DFT results

Q: What does HSEsol give for a slab cut parallel to the (10$\bar{1}$0) plane of Ba$_7$Sr$_4$Ca (≈12-Å-thick layer with the outermost Ba substituted by Rb, indices in the ordered crystal's lattice basis)?
A: The computed band gap E$_g$ is 0.00 eV.

Q: What does HSE03+SOC give for the (010) surface of CsLiPbSe2 in C2/m (9.0 Å film)?
A: The computed band gap E$_g$ is 2.13 eV.

Task: estimate the HSE06 hybrid DFT result for a (110) slab of V$_5$W$_4$Cr in P4/mmm, no. 123 (film thickness 4.3 Å).
Answer: computed band gap E$_g$ 0.00 eV

Q: What does HSE06 hybrid DFT give for Pb3Hg3SeTe4S in Cm?
A: The computed band gap E$_g$ is 0.88 eV.

Task: estimate the HISS+SOC result for a (010) slab of CdSbO$_2$Cl in P2$_1$/m, no. 11 (film thickness 8.0 Å).
Answer: computed band gap E$_g$ 3.95 eV

Q: What does HSE06 hybrid DFT give for the (110) surface of Rb2RhCo2S4 in Fmmm (7.4 Å film)?
A: The computed band gap E$_g$ is 0.38 eV.

Task: estimate the DFT (PBEsol) result for PtAu$_4$Ag in Cmc2$_1$, no. 36.
Answer: computed band gap E$_g$ 0.00 eV

Task: estimate the HSE03+SOC result for a (110) slab of CaMgLa$_2$ in P4/mmm, no. 123 (film thickness 8.5 Å).
Answer: computed band gap E$_g$ 0.00 eV